Relaxed structures from a DFT study of an O vacancy near the interface of orthorhombic HfO2(100) on amorphous Al2O3

They can include metastable forms and reference structures, such as a clean host or a free molecule. Learned potentials proposed many of the starting structures, and made any amorphous part.

A periodic cell (Al54Hf50O180, charge +2), relaxed in HSE06:
284
Lattice="11.2608 0 0 0.0512 11.2991 0 0 0 24.4026" pbc="T T T"
O 3.489 8.152 0.041
O 6.207 1.544 0.083
O 1.358 3.407 0.132
O 8.56 6.161 0.125
O 4.495 10.758 0.086
O 4.712 4.57 0.155
O 7.501 8.879 0.182
O 10.058 10.094 0.347
O 9.001 2.217 0.496
O 11.068 6.528 0.504
O 5.922 6.933 0.533
O 1.831 10.968 0.5
Hf 6.457 10.992 0.881
Hf 3.951 6.385 0.951
Hf 1.91 1.673 1.08
Hf 8.776 4.26 1.077
Hf 11.117 8.403 1.174
Hf 5.536 2.994 1.422
Hf 0.97 5.075 1.369
Hf 3.279 9.711 1.427
Hf 9.872 0.645 1.52
Hf 7.719 7.38 1.512
O 3.764 1.918 1.802
O 8.161 10.974 1.99
O 10.502 4.142 2.113
O 1.583 8.58 2.051
O 2.717 5.671 2.417
O 9.508 7.939 2.408
O 5.123 10.181 2.439
O 0.453 1.179 2.456
O 7.283 3.415 2.526
O 3.912 7.926 2.639
O 6.015 1.26 2.692
O 1.587 3.435 2.732
O 8.105 5.734 2.741
O 10.589 10.25 2.806
O 4.895 4.258 2.98
O 0.396 6.382 3.111
O 7.131 8.535 3.108
O 2.688 10.911 3.087
O 9.406 1.769 3.205
Hf 4.356 0.63 3.72
Hf 2.127 7.41 3.735
Hf 8.856 9.649 3.723
Hf 11.118 2.889 3.755
Hf 7.577 1.764 4.046
Hf 3.081 4.091 4.019
Hf 6.596 4.993 3.95
Hf 5.337 8.654 4.043
Hf 9.865 6.302 4.067
Hf 0.852 10.865 4.073
O 5.491 6.587 4.463
O 3.243 2.073 4.579
O 0.987 8.835 4.625
O 7.714 11.047 4.62
O 9.963 4.307 4.654
O 2.462 5.803 5.034
O 9.199 8.059 5.048
O 0.184 1.296 5.089
O 4.69 10.368 5.091
O 6.959 3.469 5.153
O 5.81 1.273 5.347
O 1.342 3.55 5.346
O 3.593 8.084 5.296
O 8.086 5.77 5.365
O 10.335 10.328 5.366
O 4.461 4.315 5.68
O 8.83 2.005 5.804
O 11.094 6.545 5.763
O 6.589 8.81 5.78
O 2.125 11.077 5.789
Hf 4.239 6.342 6.316
Hf 1.955 1.799 6.368
Hf 8.747 4.041 6.419
Hf 10.983 8.595 6.363
Hf 6.497 10.846 6.385
Hf 9.962 0.607 6.712
Hf 5.476 2.84 6.729
Hf 0.986 5.123 6.694
Hf 7.755 7.389 6.686
Hf 3.268 9.653 6.71
O 6.069 6.219 7.163
O 1.55 8.54 7.243
O 3.773 1.719 7.269
O 10.569 3.964 7.274
O 8.303 10.772 7.285
O 2.774 5.661 7.602
O 0.492 1.122 7.692
O 7.247 3.39 7.716
O 9.527 7.917 7.716
O 5.055 10.165 7.758
O 8.436 5.637 7.948
O 3.918 7.917 7.923
O 6.128 1.136 8.003
O 1.634 3.389 8.004
O 10.639 10.156 7.969
O 9.395 1.765 8.449
O 4.897 3.971 8.423
O 0.421 6.255 8.407
O 7.176 8.468 8.415
O 2.71 10.748 8.456
Hf 2.151 7.348 8.947
Hf 4.387 0.558 9.027
Hf 11.099 2.846 9.019
Hf 6.623 5.125 8.963
Hf 8.844 9.664 9.043
Hf 3.122 3.964 9.349
Hf 9.876 6.348 9.326
Hf 0.851 10.757 9.274
Hf 7.595 1.82 9.402
Hf 5.389 8.53 9.368
O 5.375 6.492 9.771
O 3.192 1.936 9.909
O 0.957 8.748 9.871
O 7.701 11.101 9.941
O 10.053 4.328 9.968
O 2.48 5.711 10.163
O 0.209 1.19 10.253
O 7.001 3.575 10.294
O 9.28 8.078 10.364
O 8.047 5.849 10.492
O 4.736 10.296 10.457
O 3.533 8.023 10.593
O 10.286 10.379 10.571
O 5.727 1.327 10.685
O 1.318 3.46 10.685
O 6.753 8.851 10.966
O 8.85 2.009 11.135
O 11.085 6.572 11.145
O 2.102 10.875 11.146
O 4.355 4.21 11.181
Hf 1.862 1.546 11.494
Hf 8.585 4.131 11.614
Hf 4.089 6.248 11.572
Hf 11.026 8.7 11.599
Hf 6.491 10.807 11.676
Hf 0.78 5.008 11.883
Hf 7.847 7.377 11.914
Hf 9.959 0.593 12.143
Hf 3.379 9.492 12.067
Hf 5.308 2.717 12.204
O 5.885 6.785 12.294
O 10.388 4.074 12.629
O 3.39 1.959 12.722
O 2.366 5.871 12.678
O 1.498 8.483 12.731
O 8.394 10.621 12.652
O 0.381 1.618 12.889
O 7.086 3.373 12.93
O 8.298 5.674 13.046
O 9.644 8.049 13.06
O 5.189 9.766 13.112
O 11.07 10.296 13.05
O 6.103 0.921 13.189
O 3.801 7.668 13.359
Al 5.602 7.752 13.839
O 7.361 8.207 13.792
O 2.854 10.393 13.847
O 9.371 1.925 13.895
Al 10.906 2.939 13.924
O 1.346 3.846 13.869
Al 2.104 7.116 13.988
Al 8.629 9.471 14.036
Al 2.873 2.882 14.149
O 4.406 3.764 14.1
Al 1.186 9.868 14.146
Al 7.868 2.704 14.347
O 0.315 6.324 14.387
Al 7.652 5.711 14.684
Al 10.151 7.327 14.662
Al 6.355 0.358 14.827
O 5.906 6.056 14.755
Al 4.181 9.908 14.966
Al 4.469 5.131 15.174
O 1.566 8.375 15.232
O 7.742 10.537 15.211
O 2.75 5.772 15.325
O 9.988 9.018 15.333
O 8.04 4.124 15.395
Al 0.95 4.93 15.364
O 5.231 8.487 15.428
O 6.904 1.852 15.515
O 2.333 2.102 15.523
O 10.746 3.841 15.558
O 0.763 10.935 15.581
O 8.902 6.567 15.668
O 5.026 11.273 15.776
Al 1.654 0.889 16.465
O 3.192 9.904 16.479
Al 10.948 9.936 16.528
Al 9.318 3.977 16.632
O 4.441 4.871 16.934
Al 6.089 8.106 16.929
Al 2.17 8.603 16.897
Al 8.153 10.282 16.904
Al 7.246 2.011 17.216
O 1.129 5.231 17.18
O 7.823 8.598 17.247
O 8.998 2.332 17.272
Al 2.894 5.645 17.419
O 6.631 6.44 17.392
O 9.752 10.871 17.388
Al 8.526 6.858 17.535
Al 4.305 10.932 17.454
O 7.226 0.295 17.727
O 0.457 1.389 17.691
O 3.063 7.364 17.73
O 2.786 0.652 17.823
O 0.677 9.131 17.756
O 5.308 9.347 17.864
Al 5.896 4.896 17.951
O 8.908 5.078 17.956
O 6.388 3.217 18.07
Al 10.059 1.198 18.162
O 10.235 7.139 18.224
Al 0.177 5.843 18.555
O 5.005 0.15 19.033
Al 1.62 1.117 19.116
O 3.073 5.344 19.244
Al 11.254 8.317 19.257
Al 6.888 0.039 19.448
O 1.17 6.992 19.45
Al 4.961 9.235 19.553
O 10.141 2.103 19.728
O 1.63 2.868 19.683
O 5.781 4.979 19.731
Al 3.015 7.246 19.695
O 10.752 4.754 19.757
O 7.835 6.774 19.838
O 3.176 9.203 19.781
Al 8.938 5.151 19.948
O 4.926 7.498 19.917
O 0.511 11.162 19.904
O 8.737 0.152 19.98
O 9.74 8.855 20.142
O 4.406 2.794 20.199
Al 6.234 3.31 20.249
Al 3.03 3.869 20.161
O 6.774 1.571 20.308
O 8.066 3.675 20.276
O 6.434 9.9 20.34
Al 4.405 1.052 20.407
Al 0.047 3.217 20.361
O 2.71 0.592 20.488
Al 6.186 6.469 20.499
Al 8.557 1.953 20.589
Al 10.217 10.547 20.611
Al 2.02 10.242 20.678
O 0.78 8.955 20.918
Al 8.801 7.669 21.16
O 9.217 5.964 21.598
O 2.962 7.18 21.736
O 4.973 0.264 21.921
O 2.514 4.285 21.872
O 0.2 2.794 22.077
O 6.149 3.36 22.149
O 7.623 8.602 22.136
Al 6.292 10.2 22.073
O 6.149 6.242 22.332
Al 0.247 8.117 22.347
O 8.726 2.058 22.364
O 0.418 6.358 22.39
O 2.73 10.104 22.371
O 10.256 10.57 22.366
Al 2.072 5.89 22.532
O 5.236 8.862 22.649
Al 3.509 8.549 22.726
Al 1.779 2.988 22.86
O 9.81 8.012 22.869
Al 3.628 0.151 23.074
Al 5.94 4.721 23.247
Al 7.224 2.37 23.266
Al 10.003 6.028 23.259
Al 6.48 7.768 23.334
Al 8.834 9.617 23.335
O 7.421 10.9 23.283
O 2.744 1.633 23.38
Al 10.156 2.505 23.385
Al 0.277 10.688 23.742
O 10.014 4.261 23.789
O 0.809 8.938 23.772
O 11.14 1.132 24.18
O 7.077 3.883 24.34
O 2.357 5.81 24.264

A periodic cell (Al54Hf50O180, charge +1, net moment 1 μB), relaxed in HSE06:
284
Lattice="11.2608 0 0 0.0512 11.2991 0 0 0 24.4026" pbc="T T T"
O 7.092 3.951 0.036
O 6.194 1.588 0.095
O 3.614 8.159 0.111
O 7.457 8.717 0.145
O 4.49 10.751 0.094
O 1.381 3.409 0.161
O 8.587 6.119 0.174
O 4.689 4.49 0.257
O 10.041 10.069 0.367
O 8.974 2.201 0.506
O 11.092 6.474 0.534
O 1.817 10.966 0.53
Hf 6.414 11.046 0.918
Hf 1.905 1.666 1.113
Hf 8.83 4.253 1.129
Hf 4.132 6.38 1.057
Hf 11.054 8.348 1.197
Hf 1.068 5.074 1.405
Hf 9.849 0.639 1.539
Hf 5.527 3.022 1.459
Hf 7.52 7.217 1.512
Hf 3.249 9.707 1.452
O 3.766 1.818 1.829
O 8.153 10.922 1.978
O 10.594 4.059 2.09
O 1.537 8.563 2.059
O 5.876 6.245 2.304
O 9.435 7.917 2.413
O 0.435 1.165 2.483
O 2.799 5.641 2.517
O 5.096 10.182 2.457
O 7.291 3.425 2.556
O 6.05 1.216 2.688
O 3.857 7.978 2.725
O 1.627 3.398 2.765
O 8.329 5.664 2.789
O 10.564 10.246 2.827
O 0.406 6.357 3.132
O 7.109 8.538 3.13
O 2.664 10.89 3.131
O 9.379 1.769 3.223
O 4.884 3.956 3.224
Hf 4.342 0.639 3.699
Hf 2.108 7.419 3.746
Hf 8.795 9.652 3.675
Hf 11.109 2.895 3.759
Hf 6.58 5.117 3.849
Hf 7.535 1.837 4.064
Hf 3.065 4.063 4.094
Hf 9.862 6.341 4.056
Hf 5.329 8.621 4.08
Hf 0.819 10.871 4.084
O 3.175 2.017 4.628
O 0.953 8.83 4.642
O 7.714 11.082 4.636
O 9.966 4.321 4.678
O 5.522 6.592 4.859
O 0.161 1.301 5.115
O 2.43 5.831 5.119
O 9.194 8.094 5.076
O 4.691 10.361 5.101
O 6.911 3.54 5.181
O 5.779 1.304 5.346
O 3.533 8.101 5.326
O 1.304 3.554 5.388
O 8.062 5.819 5.377
O 10.339 10.342 5.397
O 8.8 2.037 5.832
O 4.323 4.302 5.843
O 11.077 6.563 5.812
O 6.601 8.849 5.81
O 2.086 11.057 5.833
Hf 4.106 6.349 6.346
Hf 1.94 1.791 6.383
Hf 8.69 4.07 6.388
Hf 10.995 8.616 6.369
Hf 6.49 10.873 6.368
Hf 7.816 7.452 6.649
Hf 9.939 0.611 6.706
Hf 5.466 2.865 6.732
Hf 0.921 5.119 6.727
Hf 3.26 9.667 6.718
O 3.76 1.717 7.3
O 10.492 4.009 7.329
O 1.553 8.534 7.281
O 8.289 10.762 7.302
O 0.46 1.115 7.715
O 2.701 5.63 7.697
O 9.529 7.922 7.73
O 7.244 3.399 7.767
O 5.048 10.162 7.776
O 3.927 7.876 7.917
O 6.121 1.142 8.007
O 1.583 3.37 8.029
O 8.282 5.715 7.951
O 10.626 10.153 7.992
O 7.164 8.438 8.405
O 9.375 1.736 8.476
O 4.89 3.988 8.465
O 0.383 6.265 8.459
O 2.7 10.745 8.484
Hf 4.377 0.566 9.029
Hf 11.059 2.832 9.034
Hf 2.126 7.347 8.976
Hf 8.835 9.661 9.049
Hf 6.613 5.06 9.06
Hf 3.081 3.978 9.344
Hf 9.831 6.338 9.333
Hf 0.835 10.759 9.286
Hf 7.583 1.804 9.413
Hf 5.389 8.538 9.359
O 5.375 6.488 9.725
O 3.182 1.949 9.918
O 0.947 8.751 9.901
O 7.687 11.093 9.948
O 9.997 4.319 9.973
O 2.445 5.71 10.213
O 0.191 1.182 10.283
O 6.974 3.546 10.361
O 9.262 8.064 10.374
O 8.031 5.825 10.535
O 4.729 10.291 10.471
O 3.532 8.018 10.594
O 10.269 10.367 10.588
O 5.714 1.319 10.686
O 1.293 3.46 10.694
O 6.75 8.84 10.963
O 8.845 2.002 11.152
O 4.351 4.222 11.192
O 11.055 6.563 11.162
O 2.1 10.878 11.163
Hf 1.865 1.549 11.498
Hf 4.074 6.249 11.585
Hf 11.015 8.693 11.617
Hf 8.598 4.122 11.656
Hf 6.482 10.799 11.678
Hf 0.793 5.021 11.892
Hf 7.841 7.372 11.936
Hf 3.377 9.493 12.076
Hf 9.968 0.593 12.155
Hf 5.313 2.717 12.205
O 5.877 6.782 12.292
O 10.403 4.074 12.64
O 3.393 1.958 12.726
O 2.37 5.882 12.7
O 1.494 8.481 12.743
O 8.39 10.621 12.666
O 0.397 1.613 12.905
O 7.088 3.366 12.952
O 8.298 5.672 13.079
O 9.638 8.046 13.083
O 5.191 9.759 13.125
O 11.068 10.292 13.064
O 6.085 0.91 13.177
O 3.802 7.671 13.366
O 7.353 8.208 13.797
O 9.394 1.93 13.891
Al 10.932 2.939 13.936
O 1.359 3.853 13.87
Al 5.599 7.747 13.853
O 2.855 10.391 13.857
Al 2.105 7.123 14.011
Al 8.633 9.464 14.048
O 4.403 3.757 14.108
Al 2.874 2.872 14.159
Al 1.186 9.871 14.162
Al 7.897 2.705 14.352
O 0.314 6.33 14.409
Al 7.658 5.709 14.724
Al 10.142 7.32 14.694
Al 6.364 0.333 14.808
O 5.904 6.047 14.757
Al 4.182 9.912 14.982
Al 4.457 5.132 15.174
O 1.58 8.384 15.25
O 7.74 10.508 15.227
O 2.748 5.786 15.316
O 9.998 9.016 15.348
O 8.071 4.115 15.406
Al 0.967 4.935 15.376
O 5.227 8.483 15.446
O 6.954 1.81 15.477
O 2.303 2.1 15.528
O 10.771 3.835 15.568
O 0.76 10.938 15.595
O 8.893 6.575 15.701
O 5.032 11.284 15.769
Al 1.633 0.896 16.492
O 3.203 9.92 16.495
Al 10.956 9.93 16.55
Al 9.345 3.958 16.652
O 4.42 4.862 16.926
Al 2.192 8.611 16.915
Al 8.156 10.264 16.925
Al 6.077 8.108 16.959
Al 7.287 1.988 17.171
O 1.152 5.229 17.193
O 9.033 2.308 17.28
O 7.812 8.59 17.283
O 6.618 6.428 17.393
O 9.755 10.848 17.411
Al 2.907 5.648 17.454
Al 4.316 10.968 17.462
Al 8.521 6.858 17.626
O 7.24 0.293 17.723
O 0.444 1.367 17.737
O 3.086 7.367 17.735
O 2.78 0.663 17.834
O 0.706 9.147 17.774
O 6.407 3.205 17.913
Al 5.904 4.844 17.897
O 5.317 9.389 17.88
O 8.962 5.066 17.968
Al 10.044 1.168 18.231
O 10.274 7.151 18.232
Al 0.203 5.853 18.566
O 5.02 0.257 19.009
Al 1.626 1.108 19.147
O 3.091 5.349 19.273
Al 11.293 8.33 19.275
Al 6.867 0.113 19.441
O 1.206 7.001 19.455
Al 4.978 9.233 19.573
O 1.659 2.862 19.715
O 5.812 4.945 19.66
O 7.934 6.795 19.715
Al 3.043 7.245 19.725
O 10.15 2.137 19.765
O 10.802 4.756 19.77
O 4.964 7.49 19.845
O 3.2 9.198 19.81
Al 8.994 5.146 19.943
O 0.519 11.159 19.949
O 8.756 0.202 19.952
O 9.777 8.885 20.127
Al 3.037 3.889 20.217
O 4.422 2.832 20.296
O 8.07 3.711 20.305
Al 6.26 6.459 20.336
O 6.418 9.978 20.337
Al 4.412 1.084 20.426
O 6.775 1.627 20.351
Al 0.078 3.222 20.395
Al 6.233 3.379 20.437
O 2.729 0.577 20.502
Al 8.56 1.995 20.617
Al 10.211 10.566 20.64
Al 2.041 10.226 20.724
O 0.808 8.932 20.954
Al 8.853 7.685 21.125
O 9.269 5.994 21.566
O 3.015 7.171 21.785
O 4.979 0.312 21.945
O 2.51 4.297 21.915
O 7.708 8.693 22.05
O 0.211 2.775 22.104
O 6.357 6.258 22.078
Al 6.3 10.27 22.082
O 6.172 3.523 22.26
O 8.694 2.075 22.392
O 0.461 6.346 22.438
Al 0.271 8.1 22.388
O 2.76 10.086 22.404
O 10.247 10.559 22.39
O 5.268 8.882 22.547
Al 2.123 5.9 22.628
Al 3.567 8.541 22.784
Al 1.784 2.99 22.894
O 9.828 7.984 22.907
Al 3.631 0.157 23.094
Al 6.549 7.772 23.116
Al 7.228 2.494 23.343
Al 10.015 6.011 23.283
O 2.728 1.62 23.4
Al 10.144 2.489 23.402
Al 6.023 4.975 23.391
Al 8.812 9.574 23.382
O 7.402 10.859 23.367
O 10.001 4.239 23.775
O 0.817 8.928 23.811
Al 0.26 10.668 23.782
O 11.121 1.12 24.209
O 2.428 5.83 24.355
O 5.915 6.668 24.353

A periodic cell (Al54Hf50O180), relaxed in HSE06:
284
Lattice="11.2608 0 0 0.0512 11.2991 0 0 0 24.4026" pbc="T T T"
O 7.092 3.953 0.045
O 6.187 1.591 0.096
O 3.615 8.153 0.117
O 7.478 8.688 0.124
O 4.49 10.741 0.093
O 1.385 3.404 0.162
O 4.685 4.483 0.248
O 8.591 6.104 0.167
O 10.048 10.054 0.37
O 8.957 2.188 0.493
O 11.094 6.466 0.528
O 1.819 10.961 0.527
Hf 6.404 11.06 0.936
Hf 1.906 1.662 1.12
Hf 8.834 4.246 1.136
Hf 4.137 6.373 1.062
Hf 11.065 8.334 1.214
Hf 1.072 5.071 1.416
Hf 9.846 0.627 1.544
Hf 5.525 3.028 1.466
Hf 7.527 7.206 1.509
Hf 3.248 9.7 1.464
O 3.768 1.814 1.822
O 8.15 10.914 1.967
O 10.603 4.04 2.079
O 1.546 8.56 2.073
O 5.895 6.2 2.268
O 9.43 7.912 2.4
O 0.436 1.156 2.481
O 2.806 5.636 2.52
O 5.094 10.181 2.457
O 7.299 3.413 2.553
O 6.05 1.211 2.685
O 3.861 7.971 2.735
O 1.634 3.395 2.769
O 8.34 5.654 2.781
O 10.56 10.237 2.832
O 0.406 6.366 3.121
O 7.102 8.524 3.122
O 2.663 10.894 3.13
O 9.382 1.762 3.216
O 4.887 3.944 3.229
Hf 4.343 0.639 3.709
Hf 8.794 9.628 3.687
Hf 11.116 2.887 3.763
Hf 2.123 7.399 3.782
Hf 6.59 5.109 3.852
Hf 7.54 1.829 4.068
Hf 3.068 4.075 4.11
Hf 9.86 6.34 4.068
Hf 5.328 8.618 4.091
Hf 0.82 10.856 4.093
O 3.18 2.016 4.628
O 7.706 11.067 4.629
O 9.971 4.311 4.667
O 0.968 8.824 4.655
O 5.504 6.585 4.79
O 0.163 1.291 5.112
O 2.419 5.815 5.122
O 9.202 8.083 5.057
O 4.683 10.363 5.098
O 6.923 3.529 5.173
O 5.785 1.302 5.345
O 1.31 3.54 5.387
O 8.073 5.808 5.365
O 3.567 8.079 5.366
O 10.336 10.335 5.4
O 8.806 2.027 5.824
O 4.33 4.3 5.848
O 11.082 6.551 5.811
O 6.589 8.839 5.818
O 2.088 11.054 5.833
Hf 1.949 1.784 6.385
Hf 8.702 4.072 6.392
Hf 4.244 6.338 6.422
Hf 10.961 8.597 6.374
Hf 6.486 10.869 6.371
Hf 9.942 0.612 6.707
Hf 5.481 2.875 6.734
Hf 0.964 5.124 6.717
Hf 7.712 7.388 6.702
Hf 3.247 9.649 6.721
O 3.767 1.709 7.293
O 10.519 3.982 7.305
O 1.528 8.538 7.288
O 8.288 10.775 7.3
O 0.466 1.113 7.714
O 2.737 5.635 7.704
O 9.505 7.913 7.74
O 7.257 3.381 7.76
O 5.042 10.157 7.769
O 6.124 1.134 8.003
O 1.602 3.371 8.025
O 8.36 5.67 7.958
O 3.89 7.9 7.961
O 10.623 10.153 7.992
O 0.39 6.255 8.45
O 7.177 8.468 8.444
O 9.382 1.74 8.476
O 4.894 3.955 8.485
O 2.697 10.748 8.487
Hf 4.376 0.564 9.018
Hf 11.064 2.842 9.02
Hf 6.588 5.118 8.983
Hf 2.114 7.346 8.98
Hf 8.838 9.669 9.042
Hf 3.084 3.985 9.348
Hf 9.834 6.357 9.327
Hf 0.834 10.762 9.281
Hf 7.577 1.827 9.402
Hf 5.382 8.514 9.351
O 5.346 6.479 9.777
O 3.184 1.945 9.915
O 0.94 8.757 9.906
O 10.018 4.33 9.975
O 7.693 11.101 9.953
O 2.432 5.711 10.224
O 0.195 1.187 10.278
O 6.974 3.563 10.339
O 9.262 8.083 10.387
O 8.028 5.848 10.515
O 4.727 10.289 10.47
O 3.515 8.018 10.621
O 10.275 10.379 10.591
O 5.715 1.321 10.674
O 1.299 3.458 10.689
O 6.731 8.837 10.986
O 8.848 2.014 11.147
O 4.329 4.22 11.206
O 11.061 6.578 11.165
O 2.098 10.878 11.169
Hf 1.869 1.552 11.491
Hf 8.587 4.135 11.622
Hf 4.072 6.251 11.599
Hf 11.012 8.703 11.618
Hf 6.487 10.799 11.663
Hf 0.79 5.025 11.875
Hf 7.838 7.376 11.931
Hf 9.968 0.602 12.141
Hf 3.379 9.499 12.076
Hf 5.32 2.721 12.178
O 5.875 6.778 12.313
O 10.399 4.084 12.632
O 3.399 1.958 12.723
O 2.354 5.89 12.708
O 8.392 10.623 12.662
O 1.49 8.491 12.756
O 0.397 1.619 12.898
O 7.085 3.373 12.939
O 8.296 5.675 13.068
O 9.64 8.049 13.091
O 5.19 9.765 13.147
O 11.059 10.3 13.075
O 6.09 0.912 13.165
O 3.8 7.675 13.386
O 7.358 8.206 13.806
O 9.395 1.932 13.887
Al 10.927 2.948 13.92
O 1.36 3.852 13.873
Al 5.602 7.751 13.86
O 2.854 10.397 13.862
Al 2.099 7.13 14.015
Al 8.639 9.466 14.04
O 4.402 3.765 14.109
Al 2.878 2.874 14.152
Al 1.186 9.875 14.159
Al 7.895 2.707 14.333
O 0.313 6.335 14.427
Al 7.658 5.71 14.711
Al 10.139 7.322 14.699
Al 6.369 0.328 14.792
O 5.908 6.049 14.772
Al 4.192 9.912 14.972
Al 4.458 5.134 15.176
O 7.748 10.508 15.224
O 2.748 5.787 15.328
O 1.575 8.39 15.258
O 8.069 4.115 15.395
Al 0.967 4.934 15.373
O 9.996 9.015 15.361
O 6.961 1.804 15.464
O 2.322 2.1 15.528
O 5.235 8.484 15.456
O 10.769 3.837 15.563
O 0.765 10.939 15.599
O 8.891 6.57 15.703
O 5.043 11.282 15.768
Al 1.644 0.897 16.486
O 3.216 9.915 16.493
Al 9.341 3.962 16.639
Al 10.966 9.926 16.551
O 4.423 4.862 16.93
Al 2.199 8.612 16.915
Al 8.169 10.262 16.919
Al 6.085 8.109 16.962
Al 7.292 1.982 17.157
O 1.153 5.219 17.196
O 9.039 2.309 17.267
O 7.819 8.59 17.288
Al 2.907 5.645 17.449
O 6.62 6.429 17.405
O 9.766 10.85 17.413
Al 4.326 10.966 17.458
Al 8.524 6.854 17.627
O 7.255 0.291 17.722
O 0.456 1.373 17.733
O 3.084 7.364 17.74
O 2.784 0.654 17.83
O 0.714 9.146 17.78
O 6.415 3.204 17.89
Al 5.909 4.839 17.894
O 5.323 9.386 17.889
O 8.965 5.061 17.966
Al 10.055 1.177 18.211
O 10.279 7.145 18.23
Al 0.205 5.844 18.565
O 5.028 0.273 18.997
Al 1.633 1.098 19.145
O 3.092 5.341 19.273
Al 0.037 8.324 19.277
Al 6.868 0.11 19.438
O 1.206 6.991 19.459
Al 4.979 9.217 19.579
O 1.662 2.852 19.717
O 5.821 4.934 19.659
O 7.944 6.789 19.712
Al 3.044 7.234 19.728
O 10.149 2.123 19.757
O 10.804 4.742 19.766
O 4.967 7.476 19.846
O 3.202 9.187 19.812
Al 8.998 5.138 19.942
O 8.745 0.188 19.974
O 0.524 11.154 19.95
O 9.783 8.879 20.123
Al 3.037 3.883 20.22
O 6.772 1.625 20.348
O 4.425 2.83 20.306
O 8.076 3.701 20.302
Al 6.27 6.45 20.331
O 6.407 9.98 20.338
Al 4.421 1.08 20.426
Al 0.078 3.207 20.393
O 2.738 0.566 20.495
Al 6.238 3.375 20.453
Al 8.558 1.982 20.617
Al 10.212 10.561 20.642
Al 2.045 10.219 20.726
O 0.814 8.923 20.955
Al 8.864 7.679 21.13
O 9.276 5.983 21.562
O 3.019 7.164 21.789
O 4.98 0.307 21.948
O 2.509 4.291 21.917
O 7.71 8.693 22.036
O 0.212 2.763 22.101
O 6.373 6.248 22.071
Al 6.302 10.266 22.088
O 6.188 3.516 22.27
O 8.699 2.067 22.387
O 0.466 6.338 22.435
Al 0.275 8.093 22.392
O 2.764 10.079 22.404
O 10.255 10.552 22.392
O 5.271 8.874 22.542
Al 2.126 5.893 22.635
Al 3.572 8.534 22.793
Al 1.784 2.984 22.898
O 9.828 7.976 22.889
Al 3.632 0.151 23.099
Al 6.557 7.765 23.108
Al 10.019 5.999 23.286
O 2.726 1.612 23.395
Al 7.249 2.49 23.366
Al 10.145 2.477 23.403
Al 6.026 4.972 23.395
Al 8.813 9.565 23.389
O 7.402 10.85 23.376
O 10.002 4.226 23.772
O 0.82 8.916 23.816
Al 0.263 10.657 23.79
O 11.117 1.112 24.212
O 5.905 6.666 24.335
O 2.429 5.825 24.359
